Computed values

## tantalum palladium sulfide (Ta2PdS6) [C2/m], W substituting for Ta, 1-in-6 replacement
MS1 results
remark: doubtful: it includes the strain energy of another functional's geometry
substitutional energy: 1.85 eV

## Bi4Si3O12 [I-43d], Cd substituting for Si, 1 in 6
HSE06 results
remark: doubtful: it includes the strain energy of another functional's geometry
substitutional energy: 10.64 eV

## ordered In0.75Ga0.25As0.25Sb0.75 [R3m], Pb substituting for In (next to 3 As and 1 Sb), 1-in-12 replacement
PBEsol results
substitutional energy: 0.82 eV

## CaOF [C2/m], P substituting for O, 1-in-8 replacement
r²SCAN results
substitutional energy: 3.57 eV

## lanthanum cobalt copper carbide (LaCo3CuC) [P6/mmm], B substituting for C, 1-in-6 replacement
r²SCAN+SOC results
substitutional energy: -0.34 eV

## cadmium indium selenide (CdIn2Se4) [I4_1/amd], Pb substituting for In, 1-in-8 replacement
r²SCAN+rVV10 results
substitutional energy: 1.28 eV

## Ti3Cu3O [Fd-3m], S substituting for O, 1 in 4
HSE06 results
substitutional energy: 2.80 eV

## ordered In0.25Ga0.75Te [P6_3mc], Sn substituting for Ga (site 1 of 3), 1-in-18 replacement
r²SCAN+D3(BJ) results
substitutional energy: 1.16 eV

## wolframite-type GaTaO4 [P2/c], Ca substituting for Ga, 1-in-4 replacement
MACE-MPA-0 (machine-learned potential) results
substitutional energy: -1.15 eV

## Sr2Pt4Ga3Si [C222], Zn substituting for Ga (4-fold site), 1 in 9
optB88-vdW results
remark: doubtful: it includes the strain energy of another functional's geometry
substitutional energy: 0.21 eV

## 1T-HfS2 [P-3m1], Ga substituting for Hf, 1-in-9 replacement
MACE-MPA-0+D3(BJ) (machine-learned potential) results
substitutional energy: 4.06 eV

## VNi2Si3 [R3m], Ge substituting for Si (site 2 of 3), 1 in 12
GAM results
remark: doubtful: it includes the strain energy of another functional's geometry
substitutional energy: 0.75 eV